DFT results

With r2SCAN+rVV10, we obtain for KFeI4 (P-1) a maximum local magnetic moment of 3.70 μ_B, a saturation magnetization of 0.00 T and an energy of the lowest non-ferromagnetic order relative to the ferromagnetic state of -19 meV per magnetic atom.
With PBE, we obtain for K2PtAs2 (Cmmm) a ρ of 4.88 g/cm^3, an energy above the convex hull of competing phases of 56 meV per atom, an energy of cohesion of 3.10 eV/atom and a density of states at the Fermi energy of 0.73 per eV per atom.